1. cubic AlSc (Pm-3m), self-supporting film (orientation (100), thickness 0.84 nm), thickness 5 atomic layers, two Al-terminated surfaces, T = 300 K, I ∥ [011]: PBEsol on rescaled r2SCAN geometries (remark: not checked against measurements) ballistic conductance per width 5.57 G₀/nm, ballistic conductance per cross-sectional area 0.516 ×10¹⁵ S/m², ratio to the bulk's ballistic conductance per area 1.35, ratio to the bulk's conductivity (at the same constant relaxation time) 1.29
2. hexagonal TaN (tantalum nitride) (P-6m2), self-supporting film (orientation (0001), thickness 0.72 nm), conduction along [11-20] at 300 K, ordered array of 6.7 hydrogen adatoms per nm² on the upper face of 5 atomic layers ending in tantalum on both sides: r2SCAN meta-GGA (remark: not checked against measurements; magnetic here, unlike the bulk, perhaps spuriously; functionals differ widely on its moments; not relaxed again in its lowest spin state; another spin state competes) ballistic conductance per width 4.06 G₀/nm, ballistic conductance per cross-sectional area 0.436 ×10¹⁵ S/m², ratio to the bulk's ballistic conductance per area 12.2, ratio to the bulk's conductivity (at the same constant relaxation time) 10.6, share of the ballistic conductance in the majority spin channel 28 %, ratio to the clean film's ballistic conductance (along the same crystal direction) 0.665
3. tetragonal Al₃Os₂ (I4/mmm), self-supporting film (orientation (101), thickness 1.88 nm), 31 atomic layers, symmetric Al termination, as-cut d12 = 0.59 Å to the subsurface Al layer, T = 300 K, I ∥ [010]: r2SCAN meta-GGA (remark: not checked against measurements; magnetic here, unlike the bulk, perhaps spuriously; functionals differ widely on its moments) ballistic conductance per width 10.3 G₀/nm, ballistic conductance per cross-sectional area 0.423 ×10¹⁵ S/m², ratio to the bulk's ballistic conductance per area 0.792, ratio to the bulk's conductivity (at the same constant relaxation time) 0.601, share of the ballistic conductance in the majority spin channel 53 %
4. tetragonal Al₃Ru₂ (I4/mmm), self-supporting film (orientation (101), thickness 1.86 nm), 31 atomic layers, symmetric Al termination, as-cut d12 = 0.58 Å to the subsurface Al layer, T = 300 K, I ∥ [1-1-1]: PBEsol on rescaled r2SCAN geometries (remark: not checked against measurements) ballistic conductance per width (Fermi level shifted by -0.2 eV) 6.10 G₀/nm, ballistic conductance per width (Fermi level shifted by -0.1 eV) 7.24 G₀/nm, ballistic conductance per width (Fermi level shifted by +0.1 eV) 5.97 G₀/nm, ballistic conductance per width (Fermi level shifted by +0.2 eV) 5.05 G₀/nm